1. Ti3Fe2Si3 [P63/mcm], (11-22) surface: r2SCAN meta-GGA surface energy 2.14 J/m2